First-principles data

[rev-vdW-DF2] Mo_2 cluster on Si(100)-(2×1) with H on both dimer atoms, one apiece, lowest form found, including any reaction with the surface (remark: the same calculation in r2SCAN+rVV10 missed its lab check; it reacts with the surface, and a lower structure may well be missing): E/atom above the bulk metal = 2.75 eV, per-atom atomization energy of the supported cluster, to free atoms and the bare surface = 4.01 eV
[rev-vdW-DF2] a 3-atom Rh cluster on α-cristobalite SiO2(101) with 4.9 F per nm², lowest form found, unreacted with the surface (remark: the same calculation in r2SCAN+rVV10 missed its lab check; rests on an intact structure that is metastable against reacting with the surface; the flat form isn't level): E/atom above the bulk metal = 3.59 eV, per-atom atomization energy of the supported cluster, to free atoms and the bare surface = 2.52 eV
[RPBE] adsorbed tantalum cluster of 3 atoms on the clean Ti-terminated TiN(111) surface, lowest form found, unreacted with the surface (remark: the same calculation in r2SCAN+rVV10 missed its lab check; the slab's magnetism may be an artefact): E/atom above the bulk metal = 1.09 eV, per-atom atomization energy of the supported cluster, to free atoms and the bare surface = 6.39 eV